pre-reactive complex for gas-phase ligand exchange between HfF4 and In(CH3)3 to form Hf(CH3)F3 and In(CH3)2F, singlet spin state | ωB97X-D3(BJ) | Hf–F distance (bond broken in the reaction) 2.04 Å | Hf-F Mayer bond order (bond broken by the reaction) 0.67 | In–C distance (bond broken in the reaction) 2.21 Å | In-C Mayer bond order (bond broken by the reaction) 0.82 | Hf–C distance (bond formed in the reaction) 2.73 Å | Hf-C Mayer bond order (bond formed by the reaction) 0.26